Simulation summary

formula & symmetry & case & method & remark & result \\
\hline
ZnMgSe$_{2}$ & No. 115 & W$_{i}$ center, an ordered alloy, in the growth that favours it most, with chemical potentials relative to the elements of 0 eV for W & r2SCAN+rVV10 with HSE06 band edges & a lower state may be missing; an unsure finite-size correction; not checked against measurements & defect formation energy ΔH$_{D}$,q (q = +4, E$_{F}$ = E$_{V}$) 1.66 eV; defect formation energy ΔH$_{D}$,q (q = +3, E$_{F}$ = E$_{V}$) 1.25 eV \\
AlGaSb$_{2}$ & No. 115 & Nb$_{Al}$ center, an ordered alloy, in the growth that favours it most, with chemical potentials relative to the elements of -0.81 eV for Nb and -0.37 eV for Al & r2SCAN+rVV10 with HSE06 band edges & not converged with the cell's size; not checked against measurements & defect formation energy ΔH$_{D}$,q (q = -1, E$_{F}$ = E$_{V}$) 3.99 eV \\
Al2SbAs & P-4m2 & B on Sb's site, an ordered alloy, in the growth that favours it most, with chemical potentials relative to the elements of -0.1 eV for B and -0.48 eV for Sb & r2SCAN+rVV10 with HSE06 band edges & not checked against measurements & defect formation energy ΔH$_{D}$,q (q = -2, E$_{F}$ = E$_{V}$) 3.49 eV; defect formation energy at mid-gap 2.16 eV \\
hexagonal molybdenum(IV) telluride & - & Co$_{i}$ center, in the growth that favours it most, with chemical potentials relative to the elements of 0 eV for Co & r2SCAN+rVV10 with HSE06 band edges & a lower state may be missing; not checked against measurements & defect formation energy ΔH$_{D}$,q (q = +3, E$_{F}$ = E$_{V}$) 1.63 eV; defect formation energy ΔH$_{D}$,q (q = +1, E$_{F}$ = E$_{V}$) 1.04 eV; defect formation energy ΔH$_{D}$,q (q = 0, E$_{F}$ = E$_{V}$) 1.43 eV; defect formation energy ΔH$_{D}$,q (q = -1, E$_{F}$ = E$_{V}$) 2.24 eV; defect formation energy at mid-gap 1.43 eV \\
AlIn$_{3}$As$_{4}$ & No. 215 & Gd$_{In}$ center, an ordered alloy, in the growth that favours it most, with chemical potentials relative to the elements of -2.92 eV for Gd and 0 eV for In & r2SCAN+rVV10 with HSE06 band edges & the defect may not keep this charge in a larger cell; the guest's 4f shell is frozen; not checked against measurements & defect formation energy ΔH$_{D}$,q (q = +1, E$_{F}$ = E$_{V}$) 2.32 eV \\
α-quartz SiO2 & P3221 & Sc on Si's site, with the pure elements as reservoirs & HSE06 hybrid DFT & not converged with the cell's size; a hybrid suits this metal reservoir poorly; not checked against measurements & defect formation energy ΔH$_{D}$,q (q = +3, E$_{F}$ = E$_{V}$) 0.85 eV; defect formation energy ΔH$_{D}$,q (q = +2, E$_{F}$ = E$_{V}$) 1.14 eV \\
lead zirconate titanate 50/50 & No. 160 & Pt$_{Ti}$ center, in the growth that favours it most, with chemical potentials relative to the elements of -0.12 eV for Pt and -8.05 eV for Ti & r2SCAN with HSE06 band edges + a polaron self-interaction correction & not checked against measurements & defect formation energy ΔH$_{D}$,q (q = +1, E$_{F}$ = E$_{V}$) -0.22 eV \\
CaF2 & Fm-3m & Nb on Ca's site, with the pure elements as reservoirs & HSE06 hybrid DFT & a hybrid suits this metal reservoir poorly; not checked against measurements & defect formation energy ΔH$_{D}$,q (q = -1, E$_{F}$ = E$_{V}$) 15.82 eV \\
Al$_{7}$InN$_{8}$ & No. 8 & Pd$_{Al}$ center, an ordered alloy, on the 2a site with 4 N neighbours at a mean 1.91 Å, with chemical potentials relative to the elements of -1.53 eV for Pd and -3.06 eV for Al & r2SCAN with HSE06 band edges & not checked against measurements & defect formation energy ΔH$_{D}$,q (q = +2, E$_{F}$ = E$_{V}$) 4.08 eV; defect formation energy ΔH$_{D}$,q (q = +1, E$_{F}$ = E$_{V}$) 4.33 eV; defect formation energy ΔH$_{D}$,q (q = 0, E$_{F}$ = E$_{V}$) 5.52 eV; defect formation energy ΔH$_{D}$,q (q = -1, E$_{F}$ = E$_{V}$) 7.92 eV; defect formation energy ΔH$_{D}$,q (q = -2, E$_{F}$ = E$_{V}$) 11.30 eV; defect formation energy at mid-gap 5.52 eV \\
boron nitride & No. 216 & Pd$_{B}$ center, in the growth that favours it most, with chemical potentials relative to the elements of 0 eV for Pd and -1.6 eV for B & r2SCAN with HSE06 band edges & not converged with the cell's size; an unsure finite-size correction; not checked against measurements & defect formation energy ΔH$_{D}$,q (q = +3, E$_{F}$ = E$_{V}$) 8.41 eV; defect formation energy ΔH$_{D}$,q (q = +2, E$_{F}$ = E$_{V}$) 8.05 eV; defect formation energy ΔH$_{D}$,q (q = -3, E$_{F}$ = E$_{V}$) 24.30 eV \\
AlInP$_{2}$ & No. 115 & Ti$_{In}$ center, in the growth that favours it most, with chemical potentials relative to the elements of -1.89 eV for Ti and 0 eV for In & r2SCAN with HSE06 band edges & not checked against measurements & defect formation energy ΔH$_{D}$,q (q = +1, E$_{F}$ = E$_{V}$) 0.83 eV; defect formation energy ΔH$_{D}$,q (q = 0, E$_{F}$ = E$_{V}$) 1.79 eV; defect formation energy ΔH$_{D}$,q (q = -1, E$_{F}$ = E$_{V}$) 3.64 eV; defect formation energy at mid-gap 1.79 eV \\
orthorhombic lead zirconium oxide & - & As$_{O}$ center, on the 4e site with 2 Zr + 2 Pb neighbours at a mean 2.33 Å, in the growth that favours it most, with chemical potentials relative to the elements of -0.07 eV for As and -2.35 eV for O & r2SCAN with HSE06 band edges & not checked against measurements & defect formation energy ΔH$_{D}$,q (q = +6, E$_{F}$ = E$_{V}$) -6.28 eV; defect formation energy ΔH$_{D}$,q (q = +5, E$_{F}$ = E$_{V}$) -5.58 eV; defect formation energy ΔH$_{D}$,q (q = +4, E$_{F}$ = E$_{V}$) -3.70 eV; defect formation energy ΔH$_{D}$,q (q = +2, E$_{F}$ = E$_{V}$) 0.52 eV; defect formation energy ΔH$_{D}$,q (q = +1, E$_{F}$ = E$_{V}$) 2.65 eV; defect formation energy ΔH$_{D}$,q (q = 0, E$_{F}$ = E$_{V}$) 5.09 eV \\